DFT results

lead in copper at +1.5 GPa and 480 °C by LDA (remark: positive pressure is hydrostatic tension) -> exchange activation energy 0.208 eV, solute-induced relaxation volume 13.6 Å3, ν_0 2.23 THz, log₁₀[D_solute/(cm² s⁻¹)] -12.03
Pb in Ag at 415 °C and −0.5 GPa by DFT-PBEsol (remark: positive pressure is hydrostatic tension) -> exchange activation energy 0.331 eV, ν_0 1.63 THz
scandium in aluminum at +1 GPa and 520 °C by LDA (remark: positive pressure is hydrostatic tension) -> exchange activation energy 0.799 eV, ν_0 6.40 THz, Q (impurity diffusion) 1.56 eV, log₁₀[D_solute/(cm² s⁻¹)] -11.46
antimony in copper at −1.5 GPa and 750 °C by LDA (remark: positive pressure is hydrostatic tension) -> exchange activation energy 0.494 eV, solute-induced relaxation volume 11.0 Å3, ν_0 3.57 THz, log₁₀[D_solute/(cm² s⁻¹)] -10.55